Calculated properties

amorphous-phase InGaZnO4, H atom (of a hydroxyl; nearest O at 1.001 and 1.67 Å; its O has In at 2.09 Å (which has 5 O), Zn at 2.09 Å (4 O), In at 2.27 Å (6 O)) at interstitial H (charge +1; as a hydroxyl; nearest metals In at 2.4 Å, In at 2.7 Å, Zn at 2.8 Å, Ga at 2.8 Å and In at 2.9 Å); DFT-r2SCAN (remark: such values missed their lab check, which had only other elements; a learned potential made the glass); C_Q(²H) 0.193 MHz; quadrupolar asymmetry 0.07